Simulation summary

Crystal	Symmetry	System	Method	Result
Ga₄IrRh₂Sr	No. 166	193Ir Mössbauer spectrum	DFT (r2SCAN)	Ir Mössbauer isomer shift with respect to iridium metal -1.12 mm/s
Ir₂La₃Ge₄	No. 12	193Ir Mössbauer spectrum	DFT (r2SCAN)	Ir Mössbauer isomer shift with respect to iridium metal -0.19 mm/s
Ir₂WTi₃	No. 65	193Ir Mössbauer spectrum	DFT (r2SCAN)	Ir Mössbauer isomer shift with respect to iridium metal 1.32 mm/s
Pd₂IrY₅	No. 55	193Ir Mössbauer spectrum	DFT (r2SCAN)	Ir Mössbauer isomer shift with respect to iridium metal 3.44 mm/s
Bi2IrSe4Cl	C2/m	193Ir Mössbauer spectrum	r2SCAN+rVV10	Ir Mössbauer isomer shift with respect to iridium metal -1.17 mm/s
SrIrBN	P4/nmm	193Ir Mössbauer spectrum	DFT (r2SCAN)	Ir Mössbauer isomer shift with respect to iridium metal 0.55 mm/s
Ir₄YCaGe₄	No. 123	193Ir Mössbauer spectrum	DFT (r2SCAN)	Ir Mössbauer isomer shift with respect to iridium metal -0.71 mm/s
IrYH₆	No. 166	193Ir Mössbauer spectrum	DFT (r2SCAN)	Ir Mössbauer isomer shift with respect to iridium metal 0.78 mm/s
YIrSbO	P4/nmm	193Ir Mössbauer spectrum	DFT (r2SCAN)	Ir Mössbauer isomer shift with respect to iridium metal -0.97 mm/s
Sn₄IrRh₃	No. 6	193Ir Mössbauer spectrum	DFT (r2SCAN)	Ir Mössbauer isomer shift with respect to iridium metal -0.36 mm/s
IrRhHf	No. 194	193Ir Mössbauer spectrum	DFT (r2SCAN)	Ir Mössbauer isomer shift with respect to iridium metal 0.26 mm/s
ZnIrCoTa	No. 216	193Ir Mössbauer spectrum	DFT (r2SCAN)	Ir Mössbauer isomer shift with respect to iridium metal 1.18 mm/s
IrRh₅Sc₂	No. 55	193Ir Mössbauer spectrum	DFT (r2SCAN)	Ir Mössbauer isomer shift with respect to iridium metal 1.07 mm/s
PdIrRe₆	No. 187	193Ir Mössbauer spectrum	DFT (r2SCAN)	Ir Mössbauer isomer shift with respect to iridium metal 0.71 mm/s
ZrIrPdAl	F-43m	193Ir Mössbauer spectrum	DFT (r2SCAN)	Ir Mössbauer isomer shift with respect to iridium metal 1.22 mm/s; QS(Ir) 0.00 mm/s
Al₃Cu₂IrZr₂Hf	No. 38	193Ir Mössbauer spectrum	DFT (r2SCAN)	Ir Mössbauer isomer shift with respect to iridium metal 1.38 mm/s
IrNi₃Co₂	No. 65	193Ir Mössbauer spectrum	DFT (r2SCAN)	Ir Mössbauer isomer shift with respect to iridium metal 0.77 mm/s
In₂IrLa₃	No. 65	193Ir Mössbauer spectrum	DFT (r2SCAN)	Ir Mössbauer isomer shift with respect to iridium metal 3.62 mm/s
PdIr₂Rh₃	No. 123	193Ir Mössbauer spectrum	DFT (r2SCAN)	Ir Mössbauer isomer shift with respect to iridium metal 0.55 mm/s
IrSbTe	No. 29	193Ir Mössbauer spectrum	DFT (r2SCAN)	Ir Mössbauer isomer shift with respect to iridium metal -0.65 mm/s
IrPdSn2	Pmc21	193Ir Mössbauer spectrum	DFT (r2SCAN)	Ir Mössbauer isomer shift with respect to iridium metal -0.67 mm/s
IrRh₂O₆	No. 58	193Ir Mössbauer spectrum	DFT (r2SCAN)	Ir Mössbauer isomer shift with respect to iridium metal -0.22 mm/s
Ga₅IrCo₄	No. 123	193Ir Mössbauer spectrum	DFT (r2SCAN)	Ir Mössbauer isomer shift with respect to iridium metal -1.03 mm/s
ZnIrCsH₆	No. 149	193Ir Mössbauer spectrum	DFT (r2SCAN)	Ir Mössbauer isomer shift with respect to iridium metal 0.19 mm/s